Formula & Space group & Method & Remark & Transverse speed of sound in a polycrystal [km/s] & Elastic Debye temperature [K] \\
\hline
Mo2WRh5 & Amm2 & MACE-MPA-0 (machine-learned potential) & - & 3.289 & 447.9 \\
CuAu$_3$I$_4$ & P$\bar{4}$3m & GGA-PBEsol & - & 1.031 & 111.2 \\
Pd3PtS4 & Fmmm & GGA-PBEsol & - & 1.788 & 228.8 \\
Li$_3$Nb$_3$Fe$_2$OsSn$_3$ & Imm2 & GGA-PBEsol & - & 2.968 & 403.2 \\
Co$_4$Al$_4$Si$_3$Ge & I4mm & SevenNet-l3i5 (machine-learned potential) & - & 2.486 & 350.5 \\
Cd$_4$Hg$_2$S$_4$TeSe & P1 & PET-MAD-S 1.6 (machine-learned potential) & - & 1.517 & 168.6 \\
Rb2MoCl4Br2 & I4/mmm & GGA-PBEsol & - & 1.322 & 143.8 \\
Y4AsBi2Sb & Cmmm & PET-MAD-S 1.6 (machine-learned potential) & - & 2.275 & 243.9 \\
Cs$_2$NaLiMn$_2$Te$_4$ & C222 & PET-OMat-S (machine-learned potential) & not the ground state & 1.456 & 147.4 \\
Ti$_2$IrRhSb$_2$ & P$\bar{4}$m2 & r²SCAN & - & 2.701 & 336.6 \\
Sr$_2$CoAuO & P4/mmm & GGA-PBEsol & - & 2.232 & 273.7 \\
Cd$_3$ZnTeS$_3$ & Pmm2 & GGA-PBEsol & - & 1.934 & 220.4 \\
NbV$_3$O$_{10}$ & P1 & GGA-PBEsol & - & 1.732 & 215.3 \\
Ga$_2$SSe$_2$ & Cm & GGA-PBEsol & - & 2.123 & 245.2 \\
In$_2$Al$_4$N$_3$P$_3$ & Cm & GGA-PBEsol & - & 3.643 & 476.1 \\
BaSrCa2Au4Ag4 & C2/m & PET-OMat-S (machine-learned potential) & - & 1.307 & 148.2 \\